First-principles data

compound & method & remark & Eb of the adatom relative to the free atom (negative = bound) [eV] \\
\hline
isolated V atom on bare Si(100) with tilted surface dimers in p(2×2) order & r2SCAN+rVV10 & this method missed its lab check on metal adatoms; the adatom is metastable, as it's lower once it enters or rearranges the surface; it lies within the top layers, so is no ordinary adatom; functionals disagree on its spin & -4.315 \\